Ba2BiO6Sc (space group #225), Hf dopant on a Bi site, site fraction 1/4; r2SCAN; cell parameter a 8.379 angstrom; mean dopant–neighbour distance over the 6 closest atoms 2.088 angstrom; relative change in volume per atom -0.147 %
S2V (space group #64), nanosheet, layer number N = 1; rev-vdW-DF2; work function Φ 6.12 eV
hexagonal close-packed Ru, Ag on a lattice site, doped with 2.78% silver; r2SCAN; cell parameter a 2.706 angstrom; lattice parameter c 4.280 angstrom; mean dopant–neighbour distance over the 12 closest atoms 2.729 angstrom; relative change in volume per atom 0.613 %
F6In2Ti(010) surface (space group #12), 3.8 Å thick film; r2SCAN; surface energy 0.20 J m-2
Cs2CuAuBr6 (space group I4/mmm), (100) surface, 3.8 Å film; HISS+SOC; electron affinity χ 4.66 eV
Al12CoNi3Ta8 (space group #166); PBEsol; mean density of states in a window of roughly ±0.4 eV centred on EF 0.626 states/eV per atom; formation energy referenced to the R-3m phases of Ta2NiAl3 and Ta2CoAl3 0.925 meV per atom
Mo3Al2C (space group P4132), P substituting for C, 1 in 4; LDA (remark: doubtful: it includes the strain energy of another functional's geometry); energy of substitution -0.10 eV
CeMg (space group #221); LDA (remark: doubtful); spin polarization around the Fermi energy 60.28 %; largest local spin magnetic moment μ_spin 0.417 μ_B; vs expt.: ordered moment = 1.85 μB (CsCl type, for Ce, 4.2 K)
ScTe3Y(010) surface (space group #11), 6.3 Å thick film; r2SCAN; surface energy 0.64 J m-2
S3Sr(100) surface (space group #113), 6.7 Å thick film; HSE06; theoretical minimum direct band gap 2.626 eV
Mn (space group #63); PBEsol; cell parameter a 2.439 angstrom; b lattice parameter 9.103 angstrom; lattice parameter c 7.470 angstrom
Ge2Sn(001) surface (space group #74), film thickness: 9.0 Å, termination: H; HSEsol; theoretical minimum direct band gap 0.860 eV